Simulation summary

| Compound | Space group | Case | Theory | Remark | Result |
|---|---|---|---|---|---|
| WF6 adsorbed on OH-terminated 4H-SiC(0001), with one OH on each top Si atom | - | coverage 1.02 per nm², intact | r2SCAN+rVV10 | not checked against measurements; an idealized termination | adsorption energy (negative if bound) -0.31 eV |
| zinc-blende ZnS | F-43m | Sb on S's site | HSE06 hybrid DFT | a charge may not be stable; not checked against measurements | highest thermodynamically stable charge state 3 e |
| scission of chemisorbed HCl into adsorbed Cl and H on C54-TiSi2(111) terminated by Si | - | - | harmonic transition-state theory on rev-vdW-DF2 | this method missed its lab check on barriers | log10(k_f/s⁻¹) at 200 °C 11.1; log10(k_f/s⁻¹) at 300 °C 11.2; log10(k_f/s⁻¹) at 400 °C 11.2; log10 of the site-normalized backward rate constant in s⁻¹ at unit coverages, 300 °C 3.4; log10 of the reactive uptake coefficient per gas-surface collision at T = 300 °C -1.0 |
| H3O⁺-assisted cleavage of the Si–N bond of Si(NHSiH3)F2-NHSiH3 (a Si3N4 model cluster) by HF in water | - | 3 further explicit waters, etchant at 1 mol/L, its parts already together, associative path | PBE0-D3(BJ)/SMD//B3LYP-D4 | this method missed its lab check; the change with temperature is unreliable; ωB97M-V's Si-N barriers are far below those from measured etch rates | log10 of the reaction rate per bond in 1/s from the Eyring equation at 80 °C with the preassociated etchant complex at 1 M 4.7 |
| Zr(NEtMe)4 adsorbed on dried amorphous SiO2, with strained, exposed Si and 1.4 free OH per nm² | - | coverage 0.69 per nm², intact | ωB97M-V//r2SCAN+rVV10 | the same calculation in r2SCAN+rVV10 missed its lab check; one small patch, and a learned potential made the glass; the surface is metastable, as it has a lower form; at best metastable, as a reacted form is lower in r2SCAN+rVV10 | adsorption energy (negative if bound) -2.99 eV |
| gaseous NbMe4⁻ | - | triplet, anion of: tetramethylniobium | ωB97X-D3(BJ) | - | distance from central Nb to ligand C 2.237 Å; θ_min(C–Nb–C) 109 degrees; largest ∠C–Nb–C 110 degrees |
| orthorhombic ZnPd2 | Pnma | r2SCAN structure, axes b < a < c | LAK | - | Sharvin conductance per unit area through the (111) plane 0.432 ×10¹⁵ S/m² |
| SiCl4 adsorbed on AlN(0001), with three F for every four top Al atoms | - | coverage 1.00 per nm², intact | RPBE-D3//r2SCAN+rVV10 | not checked against measurements; the slab has an unscreened polarization field; at best metastable, as a reacted form is lower in r2SCAN+rVV10; a bond of the surface opens | adsorption energy (negative if bound) -0.99 eV |
| subsurface interstitial H under the ferromagnetic Co(0001) surface | - | 2.1 H atoms/nm², most stable site up to 2.15 Å deep | r2SCAN+rVV10 on rescaled rev-vdW-DF2 geometries | the same calculation in rev-vdW-DF2 missed its lab check on pure metals | hydrogen absorption energy E_abs referenced to gas-phase 1/2 H2 (negative values are exothermic) 0.30 eV; energy relative to adsorbed H 0.90 eV |
| InGaZnO4 with an amorphous structure | - | Ga atom (bonded to 4 O and 1 H; to 5 O without the defect; 1.83 Å from the defect) at an O vacancy holding one H (charge +1; as H on metal; the missing O was bonded to 1 In, 1 Ga and 1 Zn; nearest metals Zn at 1.9 Å, Ga at 2.0 Å, In at 2.2 Å, Ga at 2.6 Å and Ga at 2.9 Å) | r2SCAN meta-GGA | such values missed their lab check; a learned potential made the glass | ⁷¹Ga NMR quadrupolar coupling parameter C_Q -12.7 MHz; η_Q 0.69 |
| F substituting for S beside an empty S site in the other S sublayer of an unsupported 2H-MoS2 monolayer | - | - | HSE06 hybrid DFT | such values missed their lab check | (+1/0) CTL above the VBM 0.78 eV; (+1/0) CTL below the CBM 1.44 eV; defect level ε(+1/0) with respect to the vacuum level -5.60 eV; (0/−1) CTL above the VBM 1.85 eV; (0/−1) CTL below the CBM 0.37 eV; defect level ε(0/-1) with respect to the vacuum level -4.53 eV |
| cubic BAs | F-43m | interstitial Ni | HSE06 hybrid DFT | a lower state may be missing; less sure for a partly filled d or f shell; this method missed its lab check | (+1/0) CTL above the VBM 0.29 eV; (+1/0) CTL below the CBM 1.54 eV |
| gas-phase dissociation AlBr3(thf)⁻ (in loosely held pieces) → AlBr2(thf)⁻ + Br | - | thf: tetrahydrofuran | ωB97M-V//ωB97X-D3(BJ) | not checked against measurements | energy change on dissociation at 0 K 3.05 eV |
| wurtzite GaN with La replacing Ga at the 180° domain wall on (21-30) | - | an IDB* with a kink every 2½ cells, whose step moves those kinks, charge 0, one defect per 87 Å² of wall | HSE06 on r2SCAN+rVV10 geometries | not checked against measurements | E_bind (defect–wall, positive when attractive) 0.153 eV; abs(E_domain 1 − E_domain 2) of the defect 0.000 eV |
| an isolated pair of neutral N and Rb atoms | - | lowest electronic state found, spin-unrestricted | scalar-relativistic Hartree-Fock | unlike r2SCAN's | N↑ − N↓ at 0.5 Å separation 2 |
| CH3NH* → CH3* + NH* on Co/Si-terminated CoSi(100) | - | - | r2SCAN+rVV10//rev-vdW-DF2 | the same calculation in rev-vdW-DF2 missed its lab check; the slab's lower magnetic state isn't used | activation energy from the adsorbed reactant 1.95 eV |
| a-Al2O3/a-InGaZnO4 stack | - | O vacancy with added N (charge +1; 0.1 Å into the amorphous InGaZnO4 from the interface; nearest its centre are N at 0.0 Å, O at 1.5 Å and Al at 1.9 Å) in a stack | PBEsol on HSE06 geometries | atoms' shifts narrowly missed their lab check; one small model of the interface; includes a wider rearrangement of the stack | defect-induced initial-state O 1s core-level shift for one atom 1.5 Å from the defect center 3.65 eV; defect-induced initial-state Al 2p core-level shift for one atom 1.9 Å from the defect center 0.63 eV; defect-induced initial-state Ga 2p core-level shift for one atom 2.0 Å from the defect center 0.31 eV; defect-induced initial-state In 3d core-level shift for one atom 2.3 Å from the defect center 0.22 eV; defect-induced chemical shift of the aluminum 2p binding energy (initial state, one atom, lower-valued of 2 environments at 2.6 Å from the defect centre) 1.01 eV; defect-induced Al 2p XPS binding energy shift in the initial-state approximation for the one atom of the higher-valued of 2 types located 2.6 Å from the center of the defect 1.25 eV |
| (-111)-oriented monoclinic HfO2 after surface hydroxylation (2.3 × 10¹⁴ terminal and 2.3 × 10¹⁴ bridging OH groups/cm²) | - | Si atom (in C3H9Si; bonded to 3 C, and to O of the surface) of the adsorbed product of the step O-H* + SiMe3Cl → O-SiMe3* + HCl, coverage 0.76 per nm² | PBEsol ΔSCF on r2SCAN+rVV10 geometries | not checked against measurements; the product may have lower forms | Si 2p3/2 BE shift referenced to Si attached to 3 C and one Cl in chlorotrimethylsilane vapor -1.56 eV |
| a Si dangling bond (backed by two Si and one O) near the interface of HfO2/SiO2 on Si(001) | - | 0.6 Å into the Si from interface 1, the upper (001) face of Si against SiO2, total charge 0, reaction: Si-H + H′2 → Si-H′ + HH′ | RPBE | one path at one site in one model; more than one step, with one saddle converged; the same calculation in HSE06 missed its lab check | activation barrier in the forward direction 1.69 eV; reverse energy barrier 2.21 eV |
| the gas-phase ion-pair formation e⁻ + ZrOF → ZrF⁺ + O⁻ + e⁻ | - | - | CCSD(T)//ωB97X-D3(BJ) | not checked against measurements | thermochemical threshold at 0 K 13.16 eV |
| adlayer of cod on Al-terminated θ-CuAl2(001) | - | 1.83 nm² cell, cod: 1,5-cyclooctadiene | r2SCAN+rVV10//rev-vdW-DF2 | not checked against measurements | ΔE_ads per adsorbate (mean, 0.5 nm^-2, negative = exothermic) -1.44 eV; ΔE_ads per adsorbate (mean, 1.1 nm^-2, negative = exothermic) -1.48 eV; ΔE_ads per adsorbate (mean, 1.6 nm^-2, negative = exothermic) -1.41 eV; ΔE_ads per adsorbate (mean, 2.2 nm^-2, negative = exothermic) -1.37 eV; ΔE_ads per adsorbate (mean, 2.7 nm^-2, negative = exothermic) -1.33 eV; ΔE_ads per adsorbate (mean, 3.3 nm^-2, negative = exothermic) -1.20 eV |
| CH2C(O)CHC(CH2)O on CO/Ru(0001) at a precoverage of 3.9 CO/nm² | - | 1.02 nm² cell | rev-vdW-DF2 | - | nearest surface Ru distance from adsorbate C 2.16 Å; nearest surface Ru distance from adsorbate O 2.04 Å; r_max(C–C), adsorbate-internal bonds 1.47 Å; d(C–O) in the adsorbate 1.32 Å |
| LaOs4As12 | Im-3 | r2SCAN structure | HSE06 + Boltzmann transport with a constant mean free path | the same calculation in r2SCAN missed its lab check | apparent carrier density 1/(e·abs(⟨R_H⟩)) at 295 K 0.339 ×10²² cm⁻³; Hall mobility per nanometre of carrier mean free path (T = 295 K) 5.50 cm²/(V s) |
| In2O3 with an amorphous structure | - | In atom (bonded to 6 O; 3.70 Å from the defect) at an O vacancy holding one H (charge +1; as H on metal; the missing O was bonded to 4 In; nearest metals In at 1.8 Å, In at 2.6 Å, In at 2.6 Å, In at 3.6 Å and In at 3.6 Å) | r2SCAN meta-GGA | not checked against measurements; a learned potential made the glass; includes a lasting rearrangement of the glass; without the cell's charged background, about 0.2 eV higher per unit of positive charge; with the core hole its sign may differ | ΔE_B(In 1s, initial state) with respect to the pristine-film In average -0.07 eV; initial-state chemical shift of the In 1s XPS binding energy from the same atom's defect-free value 0.30 eV |